Al(110) [Fm-3m]/PtAl(110) [P2_13] junction by r2SCAN+rVV10 => W_sep 3.74 J m⁻², minimum interfacial distance 2.43 Å, contact potential difference Φ(Al) − Φ(PtAl) -0.630 eV
Ta2C(0001) [P-3m1]/B6As(01-12) [R-3m] junction by r2SCAN+rVV10 (remark: this method failed a lab check: work of separation) => W_sep 4.59 J m⁻²
Pt(110) [Fm-3m]/W2C(101) [Pbcn] junction by r2SCAN+rVV10 => W_sep 5.57 J m⁻², minimum interfacial distance 2.15 Å, contact potential difference Φ(Pt) − Φ(W2C) 1.19 eV
Ca3BN3(110) [P4/mmm]/TaON(100) [P2_1/c] junction by r2SCAN+rVV10 => W_sep 1.12 J m⁻², minimum interfacial distance 2.27 Å, interface dipole (ID) -2.54 eV
BaO(100) [Fm-3m]/Ba3W2O9(01-12) [R-3c] junction by r2SCAN+rVV10 => W_sep 0.551 J m⁻², minimum interfacial distance 2.54 Å, interface dipole (ID) -0.923 eV
P-31c Ti3O(10-11) on Fm-3m MgS(100), fit 2 by r2SCAN+rVV10 (remark: this method failed a lab check: work of separation) => W_sep 1.54 J m⁻²
Ba2TiSi2O8(110) [P4bm]/AlN(10-10) [P6_3mc] junction by r2SCAN+rVV10 => W_sep 1.93 J m⁻², minimum interfacial distance 1.83 Å, interface dipole (ID) 0.321 eV
ScPd3(100) [Pm-3m]/BaSnO3(100) [Pm-3m] junction by r2SCAN+rVV10 (remark: this method failed a lab check: work of separation) => W_sep 2.64 J m⁻²
CdZnTe2(100) [P-4m2] [zincblende (110)]/BiOF(001) [P4/nmm] junction by r2SCAN+rVV10 => W_sep 0.323 J m⁻², minimum interfacial distance 2.39 Å, interface dipole (ID) 0.588 eV
AlF3(11-20) [R-3c]/Ca2SiO4(100) [Pnma] junction by r2SCAN+rVV10 => W_sep 2.03 J m⁻², minimum interfacial distance 1.81 Å, interface dipole (ID) 4.29 eV
R-3c Al2O3(0001) on P-4m2 AlInP2(100) [zincblende (110)] by r2SCAN+rVV10 => W_sep 1.25 J m⁻², minimum interfacial distance 1.70 Å, interface dipole (ID) -1.31 eV
P-3m1 TiTe2(0001) on P-3m1 NiTe2(0001) by r2SCAN+rVV10 => W_sep 0.427 J m⁻², minimum interfacial distance 3.68 Å, contact potential difference Φ(TiTe2) − Φ(NiTe2) 0.379 eV
Pnma Ca2Si(001) on Pna21 ZnSiN2(010) by r2SCAN+rVV10 => W_sep 1.72 J m⁻², minimum interfacial distance 1.81 Å, interface dipole (ID) -1.86 eV
MoTe2(001) [P2_1/m]/Ni(110) [Fm-3m] junction by r2SCAN+rVV10 => W_sep 1.67 J m⁻², minimum interfacial distance 2.46 Å, contact potential difference Φ(MoTe2) − Φ(Ni) 0.399 eV
Fe3C(110) [Pnma]/BaMg2As2(10-11) [P-3m1] junction, fit 2 by r2SCAN+rVV10 (remark: this method failed a lab check: work of separation) => W_sep 1.41 J m⁻²
BaNb7O9(001) [P4/mmm]/Cu(110) [Fm-3m] junction, fit 3 by r2SCAN+rVV10 => W_sep 1.45 J m⁻², minimum interfacial distance 2.03 Å, contact potential difference Φ(BaNb7O9) − Φ(Cu) -1.39 eV